DFT results

BaSrTi2O6 (Imm2) was studied in LDA (remark: doubtful: it includes the strain energy of another functional's geometry), where its enthalpy of mixing ΔH_mix from the Amm2 end members BaTiO3 and SrTiO3 equals 8.004 meV per atom.